First-principles data

With PBEsol on rescaled r2SCAN geometries, we obtain for a freestanding 0.73-nm-diameter nanowire oriented along the [0001] direction of osmium (Os) (P63/mmc, #194) (periodic cell of 13 atoms, current parallel to the wire, at 300 K) (remark: not checked against measurements; functionals differ widely on its moments) a ballistic conductance of 9.41 G₀, a conductance per unit cross-section in the ballistic limit of 1.74 ×10¹⁵ S/m², a ballistic conductance per unit area relative to bulk of 1.20 and a relative conductivity σ/σ_bulk (constant-τ approximation, same τ for both) of 0.425.
With r2SCAN, we obtain for magnesium- and tantalum-codoped wurtzite AlN, with 16.7% and 8.33% of cation sites occupied, respectively (stress-free, one Al36Mg8Ta4N48 SQS, most favourable unconstrained ferroelectric reversal path identified in a cell of 48 f.u.) (remark: not checked against measurements) a polarisation switching barrier of 78.1 meV per formula unit.
With r2SCAN+rVV10, we obtain for the reaction Ru(dmbd)(CO)3 → Ru(dmbd)(CO)2* + CO* (dissociative adsorption; dmbd = 2,3-dimethylbutadiene) on bare Rh(111) (0.99 nm² cell) (remark: not checked against measurements; r2SCAN+rVV10's magnetism here may be an artefact) a ΔE_ads before reaction (negative if bound) of -3.51 eV, a reaction energy relative to the separated reactants of -3.98 eV and an energy of reaction from isolated reactants to product, at the best site identified of -4.58 eV.
With rev-vdW-DF2//r2SCAN+rVV10, we obtain for the reaction O-Zr(C5H5)(NMe2)2* + O3 → O-Zr(NMe2)2(C5H5O3)* (oxidant's insertion; following O-H* + ZrCp(NMe2)3 → O-Zr(C5H5)(NMe2)2* + HNMe2; the grafted Zr is bonded to two O of the surface) on hydroxylated monoclinic ZrO2(-111) surface with a bridging OH density of 4.5 nm⁻² (1.33 nm² supercell) (remark: not checked against measurements; a higher saddle may lie on the way; an electron probably moves on adsorption; one determinant describes ozone poorly; the surface has already gained unpaired spins) a barrier height referenced to the adsorbed state of 1.10 eV.
With B3LYP-D4/C-PCM, we obtain for the aqueous scission of the silicon–oxygen bond in SiF3-OSiH3 (a molecular model for SiO2) by HF in the presence of H3O⁺ (associative reaction path, 1 M etchant as a preformed complex, 3 added explicit waters) (remark: this method missed its lab check) a free energy rise between the two structures that determine the ωB97M-V barrier (25 °C) of 59.4 kJ mol⁻¹.
With ωB97M-V/SMD//B3LYP-D4 with no outer waters, we obtain for the aqueous [Pb(OH)3]⁻ ion (distorted trigonal pyramidal, singlet) a HOMO level of -8.656 eV, a lowest unoccupied molecular orbital (LUMO) energy (state may be diffuse) of 1.036 eV, a solvation energy from a continuum solvent model of -356.3 kJ mol⁻¹ and a dipole moment (origin at the center of mass) of 13.28 D.
Calculations on molybdenum substituting for yttrium in yttrium aluminum garnet (YAG) with r2SCAN (remark: the spin is unsure) yield a m_loc(Mo), q = +1, PAW-sphere projection of 1.76 μ_B and a m_loc(Mo), q = 0, PAW-sphere projection of 2.61 μ_B.
With transition-state theory on optB88-vdW//r2SCAN+rVV10, we obtain for ZrCl4 adsorbed on a full inhibitor layer of butanethiol (bound by BuSH → C4H9* + S* + ½ H2; 2.7 per nm²), less one molecule per cell, on clean W(110) surface (surface cell area 1.48 nm²) (remark: not checked against measurements; with estimated vibrations) an activation energy for molecular desorption from the Arrhenius equation at 250 °C of 2.23 eV, a log10 of the rate coefficient for molecular desorption in s⁻¹ at 150 °C of -8.9, a log10 of the rate coefficient for molecular desorption in s⁻¹ at 250 °C of -3.8 and a log10 of the rate coefficient for molecular desorption in s⁻¹ at 350 °C of -0.4.